Calculated properties

niobium-doped GeO₂ in the rutile (P42/mnm) structure (Nb on 4.17% of Ge sites, 1.5×10²¹ Nb atoms per cm³), neutral dopants in a periodic supercell, undoped r2SCAN lattice parameters, without SOC / TASK on r2SCAN geometries (remark: not checked against measurements) / centroid of the majority-spin Nb d resonance in the conduction band, measured from the valence band maximum 4.41 eV / onset of the majority-spin Nb d-derived states in the conduction band above the VBM 4.22 eV / top of the majority-spin Nb d level in the conduction band above the valence band edge 4.56 eV / occupation of the majority-spin Nb d level in the conduction band 0.0 % / percentage of the majority-spin Nb d level in the conduction band residing on Nb 75 %